When rhombohedral RbLiB<sub>2</sub>Cl<sub>8</sub> (R-3, No. 148) is calculated with r2SCAN, the B–Cl nearest-neighbor distance is 1.86 Å, the Li–Cl nearest-neighbor distance is 2.64 Å and the Rb–Cl nearest-neighbor distance is 3.49 Å.
When orthorhombic La<sub>2</sub>RuN<sub>3</sub> (Immm, No. 71) is calculated with r2SCAN, the avg. Bader charge (La) is 1.85 e, the avg. Bader charge (Ru) is 0.84 e and the avg. Bader charge (N) is -1.51 e.
We ran r²SCAN+SOC on orthorhombic BaAu<sub>2</sub>SiS<sub>4</sub> (I222, No. 23) and found that its valence-band spin splitting is 19 meV, its k-linear spin-splitting coefficient of the valence band is 0.29 eV Å, its SOC-induced conduction-band spin splitting is 0.00 meV and its conduction-band spin-splitting constant α is 0.21 eV Å.
When CsRb4P4 (C2/m) is calculated with r²SCAN+rVV10, the net magnetic moment μ is 0.00 Bohr magnetons per atom.